DFT results

As diffusion along the Σ5 (210)[001] symmetric tilt grain boundary in fcc Cu by RPBE (remark: the same calculation in r2SCAN missed its lab check) -> segregation energy, E_seg, with respect to the most stable bulk site in Cu (negative for attraction) -0.57 eV